DFT results

trigonal La$_3$ScIn$_2$(10$\bar{1}$0) surface in No. 164, 14.4-Å-thick slab by DFT-PBE -> density of states within about 0.2 eV of the Fermi level 1.285 states/eV per atom
rhombohedral Al$_2$CS(11$\bar{2}$0) surface in No. 160, 8.5-Å-thick slab by DFT-PBEsol -> density of states within about 0.2 eV of the Fermi level 0.257 states/eV per atom
tetragonal LaRu$_2$Si$_2$(100) surface in No. 139, 4.2-Å-thick slab by DFT-PBE -> density of states within about 0.2 eV of the Fermi level 0.809 states/eV per atom
Li3Mg2 in C2/m, (100) surface, 7.2 Å film by DFT-PBE -> density of states within about 0.2 eV of the Fermi level 0.586 states/eV per atom
trigonal LiAg$_2$ in No. 164 by DFT-PBEsol -> density of states within about 0.2 eV of the Fermi level 0.272 states/eV per atom, mean Fermi velocity 11.21 10⁵ m/s, shear modulus (Hill average) 26.56 GPa, Young's modulus (Hill average) 71.26 GPa, elastic constant C11 137.1 GPa, elastic constant C12 65.06 GPa
TaMo$_3$N$_4$, (10$\bar{1}$0) thin film, ~7 Å thick, outermost N replaced by C by DFT-PBEsol -> density of states within about 0.2 eV of the Fermi level 0.518 states/eV per atom
Co2Cu in P-3m1, (11-20) surface, 4.9 Å film by DFT-PBEsol -> density of states within about 0.2 eV of the Fermi level 0.941 states/eV per atom, spin polarisation near the Fermi level -62.55 %, largest spin moment on one atom 1.805 μB
tetragonal VTiTaC$_3$(110) surface in No. 107, 8.6-Å-thick slab by DFT-PBEsol -> density of states within about 0.2 eV of the Fermi level 0.352 states/eV per atom
tetragonal CoRu(110) surface in No. 123, 3.6-Å-thick slab by DFT-PBEsol -> density of states within about 0.2 eV of the Fermi level 1.866 states/eV per atom, spin polarisation near the Fermi level -22.56 %
orthorhombic RuB$_2$(100) surface, 14.2-Å-thick slab by DFT-PBE -> density of states within about 0.2 eV of the Fermi level 0.263 states/eV per atom
tetragonal CuSnO$_2$ in No. 99, two-dimensional (2D) nanosheet, 4-layer slab by rev-vdW-DF2 (remark: doubtful) -> density of states within about 0.2 eV of the Fermi level 0.331 states/eV per atom
tetragonal Pt$_2$Si(100) surface, 9.9-Å-thick slab by DFT-PBE -> density of states within about 0.2 eV of the Fermi level 0.445 states/eV per atom
rock-salt ZrN in Fm-3m by optB88-vdW -> density of states within about 0.2 eV of the Fermi level 0.341 states/eV per atom, mean Fermi velocity 9.999 10⁵ m/s
rhombohedral Ti$_4$C$_3$N(11$\bar{2}$0) surface in No. 166, 4.5-Å-thick slab by DFT-PBE -> density of states within about 0.2 eV of the Fermi level 0.502 states/eV per atom
orthorhombic IrPtSi$_2$ in No. 26 by DFT (LDA) -> density of states within about 0.2 eV of the Fermi level 0.155 states/eV per atom
monoclinic Pd$_7$Se$_2$(010) surface in No. 14, 5.3-Å-thick slab by DFT-r2SCAN -> density of states within about 0.2 eV of the Fermi level 0.804 states/eV per atom
tetragonal PtNiGa$_2$(110) surface in No. 123, 8.5-Å-thick slab by DFT-PBE (remark: doubtful) -> density of states within about 0.2 eV of the Fermi level 0.497 states/eV per atom
face-centered cubic Pd by RPBE -> density of states within about 0.2 eV of the Fermi level 2.114 states/eV per atom, mean Fermi velocity 2.928 10⁵ m/s
cubic NbC(001) surface, 8.9-Å-thick slab by optB88-vdW -> density of states within about 0.2 eV of the Fermi level 0.385 states/eV per atom
rhombohedral Ca$_2$N in No. 166 by DFT (LDA) -> density of states within about 0.2 eV of the Fermi level 0.305 states/eV per atom, mean Fermi velocity 4.525 10⁵ m/s
orthorhombic Ag$_3$Sn(100) surface, 9.8-Å-thick slab by PBE+D3 -> density of states within about 0.2 eV of the Fermi level 0.255 states/eV per atom
tetragonal CuSe in No. 129, two-dimensional (2D) nanosheet, 3-layer slab by PBE+D3(BJ) -> density of states within about 0.2 eV of the Fermi level 0.680 states/eV per atom
InPbTe$_2$, (110) thin film, around 13 Å thick, {100} surface in the parent cubic setting, substitutional Sr on the outermost Pb sites by DFT-PBEsol (remark: doubtful) -> density of states within about 0.2 eV of the Fermi level 0.315 states/eV per atom
orthorhombic Ni$_2$InSb in No. 31 by AM05 -> density of states within about 0.2 eV of the Fermi level 0.431 states/eV per atom